Computed values

MVS run on Li2CdSiS3Te [Cm] finished: calculated band gap = 2.65 eV
GGA-PBEsol run on Rh4Cu2In2BC [I4/mmm] finished: lowest optical phonon at the zone centre (negative if imaginary) = 15.20 cm⁻¹